| Formula | Case | Functional | Remark | Result |
|---|---|---|---|---|
| amorphous phase of In-Ga-Zn-O with 5:1:6 cation stoichiometry | O atom (bonded to 3 In and 1 Zn; 3.98 Å from the defect) at an O vacancy holding two H (charge 0; as two H on metals; the missing O was bonded to 4 Zn; nearest metals Zn at 1.9 Å, Zn at 1.9 Å, Zn at 1.9 Å, Zn at 2.2 Å and Ga at 3.5 Å) | DFT (r2SCAN) | such values missed their lab check; a learned potential made the glass | quadrupole coupling C_Q of ¹⁷O 2.23 MHz; field-gradient asymmetry η 0.56 |
| amorphous phase of In-Ga-Zn-O with 4:2:3 cation stoichiometry | O atom (bonded to 2 In, 1 Ga and 1 Zn; 3.28 Å from the defect) at interstitial H (charge +1; as a hydroxyl; nearest metals In at 2.6 Å, In at 2.7 Å, In at 2.8 Å, In at 2.9 Å and Ga at 3.1 Å) | LAK on r2SCAN geometries | such values missed their lab check; a learned potential made the glass | quadrupole coupling C_Q of ¹⁷O 1.27 MHz |